Simulation summary

formula  space group  system  theory  remark  result
Ba₂P₂Se₆  P2₁/c, #14  H interstitial  r2SCAN+rVV10 with HSE06 band edges  further charges may be stable  trap level Et − Ev (+/−) 1.60 eV; trap depth Ec − Et (+/−) 1.53 eV
1T-SiTe2  P-3m1  (01-13) surface, ending in Te over Si  r2SCAN+rVV10  -  direction-averaged surface stress (tensile positive) -0.1 N/m